Task: estimate the DFT-PBEsol result for Na2InH5 [P4/mmm].
Answer: ΔEf 0.09 eV atom⁻¹

Q: What does MACE-MPA-0 (machine-learned potential) give for Nb3In [P4/mmm, tetragonal]?
A: The ΔEf is -0.02 eV atom⁻¹.